DFT results

When a Ga atom (neighbours O at 1.80, 1.83, 1.88 and 1.90 Å; nearest metal Ga at 3.06 Å; 4.47 Å from the defect) at an O vacancy (charge +1; the missing O was bonded to 3 Ga; nearest metals Ga at 1.7 Å, Ga at 1.7 Å, Ga at 1.9 Å, Ga at 3.2 Å and Zn at 3.3 Å) in amorphous gallium zinc oxide with an atomic Ga:Zn ratio of 5:1 is calculated with HSE06 on r²SCAN geometries (remark: a learned potential made the glass; this form is never the stable one in HSE06), the s contribution to the local spin moment in the PAW sphere is 0.009 electrons, the p-electron spin moment of the atom within its PAW sphere is 0.011 electrons and the d contribution to the atomic spin moment inside the PAW sphere is 0.002 electrons.
We ran r²SCAN on a Zn atom (neighbours O at 1.91, 1.96 and 1.97 Å; nearest metal Zn at 2.66 Å; 1.71 Å from the defect) at an O vacancy (charge +1; the missing O was bonded to 2 In and 2 Zn; nearest metals Zn at 1.7 Å, In at 2.1 Å, In at 2.2 Å, Zn at 2.9 Å and Zn at 3.4 Å) in a-In–Ga–Zn–O with cation ratio In:Ga:Zn = 5:1:3 (remark: a learned potential made the glass; the structure isn't a minimum in HSE06; it may ionize in a larger cell; this form is never the stable one in HSE06) and found that its s contribution to the local spin moment in the PAW sphere is 0.039 electrons, its p-electron spin moment of the atom within its PAW sphere is 0.040 electrons and its d contribution to the atomic spin moment inside the PAW sphere is 0.003 electrons.
We ran r²SCAN on a Ga atom (neighbours O at 1.85, 1.88, 1.89 and 1.96 Å; nearest metal Ga at 2.93 Å; 5.03 Å from the defect) at an O vacancy holding two H (charge +1; as H2; the missing O was bonded to 3 Ga; nearest metals Ga at 1.9 Å, Ga at 2.4 Å, Ga at 2.8 Å, Ga at 3.0 Å and Ga at 3.2 Å) in a-In–Ga–Zn–O with cation ratio In:Ga:Zn = 1:4:1 (remark: a learned potential made the glass; this form is never the stable one in HSE06) and found that its s contribution to the local spin moment in the PAW sphere is 0.003 electrons, its p-electron spin moment of the atom within its PAW sphere is 0.002 electrons and its d contribution to the atomic spin moment inside the PAW sphere is 0.000 electrons.
We ran LAK on r²SCAN geometries on a Zn atom (neighbours O at 1.89, 1.96 and 2.06 Å; H at 1.63 Å; nearest metal Zn at 2.79 Å; 1.63 Å from the defect) at interstitial H (charge 0; as H on metal; nearest metals Zn at 1.6 Å, Zn at 1.8 Å, Zn at 2.4 Å, Zn at 3.2 Å and Zn at 3.3 Å) in a-In–Ga–Zn–O with cation ratio In:Ga:Zn = 5:1:6 (remark: a learned potential made the glass; the structure isn't a minimum in HSE06; this form is never the stable one in HSE06) and found that its s contribution to the local spin moment in the PAW sphere is 0.007 electrons, its p-electron spin moment of the atom within its PAW sphere is 0.024 electrons and its d contribution to the atomic spin moment inside the PAW sphere is 0.024 electrons.
We ran LAK on r²SCAN geometries on an H atom (neighbours Zn at 1.65 Å (which has 3 O), Zn at 1.68 Å (3 O); nearest O at 2.71 and 2.74 Å) at an O vacancy holding two H (charge +1; as two H on metals; the missing O was bonded to 4 Zn; nearest metals Zn at 1.8 Å, Zn at 1.9 Å, Zn at 2.3 Å, Zn at 2.4 Å and Zn at 3.1 Å) in amorphous indium zinc oxide with an atomic In:Zn ratio of 1:5 (remark: a learned potential made the glass; the structure isn't a minimum in HSE06; this form is never the stable one in HSE06) and found that its s contribution to the local spin moment in the PAW sphere is 0.001 electrons.
When a Zn atom (neighbours O at 1.88, 1.89, 2.03 and 2.04 Å; nearest metal In at 2.79 Å; 4.38 Å from the defect) at an O vacancy (charge +1; the missing O was bonded to 1 In, 2 Ga and 1 Zn; nearest metals Ga at 1.8 Å, Ga at 1.9 Å, In at 2.7 Å, Zn at 2.9 Å and Zn at 3.7 Å) in low-density amorphous InGaZnO4 (5.24 g/cm³) is calculated with r²SCAN (remark: a learned potential made the glass; this form is never the stable one in HSE06), the s contribution to the local spin moment in the PAW sphere is 0.002 electrons, the p-electron spin moment of the atom within its PAW sphere is 0.002 electrons and the d contribution to the atomic spin moment inside the PAW sphere is 0.001 electrons.
When a Zn atom (neighbours O at 2.06, 2.06, 2.07, 2.11 and 2.12 Å; H at 2.13 Å; nearest metal Zn at 2.77 Å; 2.13 Å from the defect) at interstitial H (charge 0; as H on metal; nearest metals Zn at 1.7 Å, Zn at 2.1 Å, Zn at 2.8 Å, Zn at 3.0 Å and Zn at 3.1 Å) in amorphous indium zinc oxide with an atomic In:Zn ratio of 1:3 is calculated with LAK on r²SCAN geometries (remark: a learned potential made the glass; the structure isn't a minimum in HSE06; this form is never the stable one in HSE06), the s contribution to the local spin moment in the PAW sphere is -0.004 electrons, the p-electron spin moment of the atom within its PAW sphere is -0.003 electrons and the d contribution to the atomic spin moment inside the PAW sphere is 0.014 electrons.
When an O atom (neighbours Ga at 1.79 Å (which has 3 O), Zn at 1.91 Å (4 O), Zn at 1.94 Å (4 O); 3.23 Å from the defect) at an O vacancy (charge +1; the missing O was bonded to 1 Ga and 2 Zn; nearest metals Ga at 1.6 Å, Zn at 1.7 Å, Zn at 2.6 Å, Ga at 3.0 Å and Zn at 3.7 Å) in a-In–Ga–Zn–O with cation ratio In:Ga:Zn = 1:3:6 is calculated with r²SCAN (remark: a learned potential made the glass; this form is never the stable one in HSE06), the s contribution to the local spin moment in the PAW sphere is 0.003 electrons and the p-electron spin moment of the atom within its PAW sphere is 0.067 electrons.
When an O atom (neighbours Ga at 1.85 Å (which has 5 O), In at 2.09 Å (5 O), In at 2.18 Å (6 O); 3.73 Å from the defect) at an O vacancy (charge +1; the missing O was bonded to 3 In; nearest metals In at 2.0 Å, In at 2.1 Å, In at 2.5 Å, Ga at 3.4 Å and In at 3.4 Å) in amorphous In-Ga oxide (In:Ga = 1:1) is calculated with r²SCAN (remark: a learned potential made the glass; this form is never the stable one in HSE06), the s contribution to the local spin moment in the PAW sphere is 0.004 electrons and the p-electron spin moment of the atom within its PAW sphere is 0.043 electrons.
When a Zn atom (neighbours O at 1.94, 2.02, 2.03 and 2.11 Å; H at 1.89 Å; nearest metal Zn at 2.80 Å; 1.89 Å from the defect) at interstitial H (charge 0; as H on metal; nearest metals Zn at 1.8 Å, Zn at 1.9 Å, Ga at 2.5 Å, Ga at 3.2 Å and Zn at 3.5 Å) in amorphous gallium zinc oxide with an atomic Ga:Zn ratio of 1:1 is calculated with HSE06 on r²SCAN geometries (remark: a learned potential made the glass; the structure isn't a minimum in HSE06; this form is never the stable one in HSE06), the s contribution to the local spin moment in the PAW sphere is -0.007 electrons, the p-electron spin moment of the atom within its PAW sphere is 0.001 electrons and the d contribution to the atomic spin moment inside the PAW sphere is 0.033 electrons.
We ran LAK on r²SCAN geometries on an H atom (neighbours Ga at 1.65 Å (which has 4 O), Ga at 1.79 Å (4 O); nearest O at 2.47 and 2.49 Å) at an O vacancy holding one H (charge 0; as H on metal; the missing O was bonded to 3 Ga; nearest metals Ga at 1.7 Å, Ga at 1.7 Å, Ga at 2.0 Å, Ga at 3.3 Å and Zn at 3.4 Å) in amorphous gallium zinc oxide with an atomic Ga:Zn ratio of 2:1 (remark: a learned potential made the glass; this form is never the stable one in HSE06) and found that its s contribution to the local spin moment in the PAW sphere is 0.031 electrons.
When an In atom (neighbours O at 2.05, 2.08, 2.08, 2.25 and 2.41 Å; nearest metal Zn at 2.85 Å; 5.02 Å from the defect) at an O vacancy holding one H (charge 0; as H on metal; the missing O was bonded to 2 In, 1 Ga and 1 Zn; nearest metals Zn at 1.9 Å, Ga at 2.0 Å, In at 2.1 Å, In at 2.2 Å and Ga at 3.7 Å) in amorphous In-Ga-Zn oxide (In:Ga:Zn = 3:1:2) is calculated with r²SCAN (remark: a learned potential made the glass; it may ionize in a larger cell; this form is never the stable one in HSE06), the s contribution to the local spin moment in the PAW sphere is 0.004 electrons, the p-electron spin moment of the atom within its PAW sphere is 0.000 electrons and the d contribution to the atomic spin moment inside the PAW sphere is 0.000 electrons.